DFT results

Compound	Symmetry	System	Method	Remark	Result
WRh3	Pm-3m	-	r2SCAN+SOC	-	density of states within about 0.2 eV of the Fermi energy 0.693 states/eV per atom; average electron speed at the Fermi level 3.868 10⁵ m/s
NbPtGe	P-6m2	(11-20) surface, 12.9 Å film	DFT (LDA)	doubtful	density of states within about 0.2 eV of the Fermi energy 0.685 states/eV per atom
RhZn	Pm-3m	(110) surface, 14.7 Å film	DFT-HSE06	doubtful: the k-mesh, or the interpolation on it, may be too coarse	density of states within about 0.2 eV of the Fermi energy 0.366 states/eV per atom
Mg2Rh3Si (010)	Cmmm	t_film = 19.0 Å	DFT-r2SCAN	-	density of states within about 0.2 eV of the Fermi energy 0.295 states/eV per atom
SrAu3Sn3 (010)	Pmmn	t_film = 11.2 Å	HSEsol	-	density of states within about 0.2 eV of the Fermi energy 0.279 states/eV per atom
AmP (americium monophosphide)	Fm-3m	-	MS-B86bl	-	density of states within about 0.2 eV of the Fermi energy 1.671 states/eV per atom; average electron speed at the Fermi level 1.480 10⁵ m/s; spin polarisation near the Fermi level 99.85 %; largest local spin magnetic moment μ_spin 6.106 μB
Ni2CuSb	-	thin (110)-oriented layer, thickness of about 10 Å, with substitution of the outermost Cu by Zn	DFT-HSE06	-	density of states within about 0.2 eV of the Fermi energy 0.361 states/eV per atom
NpSi (001)	Cmcm	t_film = 10.2 Å	DFT-r2SCAN	-	density of states within about 0.2 eV of the Fermi energy 1.722 states/eV per atom
Fe2IrAl3 (110)	P4/mmm	t_film = 8.2 Å	DFT-HSE06	-	density of states within about 0.2 eV of the Fermi energy 0.146 states/eV per atom; spin polarisation near the Fermi level 29.79 %; largest local spin magnetic moment μ_spin 2.999 μB
La3Au4Sn2	C2/m	-	r2SCAN+SOC	-	density of states within about 0.2 eV of the Fermi energy 0.311 states/eV per atom
LaRu2Ge2	I4/mmm	-	TM	-	density of states within about 0.2 eV of the Fermi energy 0.461 states/eV per atom
CaPdIn2	Cmcm	-	DFT-PBEsol	-	density of states within about 0.2 eV of the Fermi energy 0.412 states/eV per atom; Hill shear modulus 29.17 GPa; Young's modulus E in the Hill approximation 76.65 GPa; Poisson's ratio (Voigt–Reuss–Hill average) 0.314; polycrystalline longitudinal elastic wave velocity v_l 3.906 km s⁻¹; transverse wave speed c_T in a polycrystalline solid 2.034 km s⁻¹
La5Se4S	I4/mmm	-	DFT-r2SCAN	-	density of states within about 0.2 eV of the Fermi energy 0.577 states/eV per atom
L10 CoNi (110)	P4/mmm	t_film = 5.1 Å	rMGGAC	doubtful: the run may have ended in a false, metastable or unconverged electronic or spin state	density of states within about 0.2 eV of the Fermi energy 0.950 states/eV per atom; spin polarisation near the Fermi level -75.67 %; largest local spin magnetic moment μ_spin 2.150 μB
Mg4NbRh5 (110)	P4/mmm	t_film = 8.8 Å	DFT (LDA)	-	density of states within about 0.2 eV of the Fermi energy 0.667 states/eV per atom
YPd2ZnGa2 (11-20)	P-3m1	t_film = 8.5 Å	HISS	doubtful	density of states within about 0.2 eV of the Fermi energy 0.355 states/eV per atom